First-principles data

Calculations on the initial uptake of tricarbonyl(trimethylenemethane)ruthenium after the inhibitor HCOOH (100 Pa; a full layer wherever it stays) on bare TiN(100) vs. a-SiO2, σ(OH) = 4.1 nm⁻² (precursor at 10 Pa) with transition-state theory on rev-vdW-DF2//r2SCAN+rVV10 (no better than guessing on published processes) (remark: this method missed its lab check on sticking probabilities; first steps on ideal surfaces, not a film's selectivity; one patch of a glass that a learned potential made; the limits are for a further step that takes 1 s or no time; the reference surface relaxed to a lower form; the slab has a lower form; this approach missed its lab check on selectivity; uptake on SiO2 is rough; uptake on TiN(100) is rough) yield a lower end of the estimated range of log10 of the TiN(100) versus SiO2 uptake-rate ratio at 150 °C of -6.1, a lower end of the estimated range of log10 of the TiN(100) versus SiO2 uptake-rate ratio at 250 °C of -4.7, a lower end of the estimated range of log10 of the TiN(100) versus SiO2 uptake-rate ratio at 350 °C of -3.8, an upper bound on log10(r_TiN(100)/r_SiO2) at 150 °C of 2.0, an upper bound on log10(r_TiN(100)/r_SiO2) at 250 °C of 1.9 and an upper bound on log10(r_TiN(100)/r_SiO2) at 350 °C of 1.8.